Computed values

Task: estimate the LDA result for 2H-tin disulfide in P-3m1, trigonal.
Answer: volume 21.4 Å^3/atom

Task: estimate the PBEsol result for MoNb2CN2 in P3m1, trigonal.
Answer: volume 10.5 Å^3/atom